Simulation summary

Compound; Space group; Case; Method; Remark; Result
β-Ga2O3; -; sodium replacing gallium, charge -1, spin 1/2, on the Ga site with 6 O at a mean 2.00 Å, about C1 symmetry, nucleus: Ga with 6 O at 1.94 to 2.07 Å, 4.45 Å from the atom with the most spin; HSE06 hybrid DFT; -; "quadrupole coupling eQVzz/h of ⁶⁹Ga 12.2 MHz; field-gradient asymmetry η 0.30; net spin on the atom (in its Voronoi cell) 0.001 electrons; net d spin on the atom (in its PAW sphere) 0.001 electrons"
wurtzite GaN; P63mc; vacancy of Ga next to interstitial F, charge -1, spin 1/2, about C1 symmetry, nucleus: Ga with 4 N at 1.93 to 1.95 Å, 1.93 Å from the atom with the most spin; r2SCAN on HSE06 geometries; the sign means little, as η is near 1; quadrupole coupling eQVzz/h of ⁶⁹Ga 9.69 MHz